Calculated properties

formula	system	theory	remark	specific resistance added to the clean boundary's [fΩ m²]	specific resistance [fΩ m²]	mean electron reflection probability [%]	Landauer conductance per area [×10¹⁵ S/m²]
Ta at the Σ3 (112)[1-10] symmetric tilt grain boundary in fcc Ir	substituting for Ir, 5.52 solute atoms per nm²	r2SCAN + Landauer transport	this method missed its lab check on pure metals' clean boundaries; the solute hardly binds there; the solute's site lies off the boundary plane; may not be converged	0.334	0.909	64.5	0.7096
Ti_Al at the Σ5(210)[001] STGB in NiAl (CsCl structure)	5.45 solute atoms/nm²	PBEsol + Landauer transport	the same calculation in r2SCAN missed its lab check on pure metals' clean boundaries; may not be converged	0.389	1.17	54.5	0.4649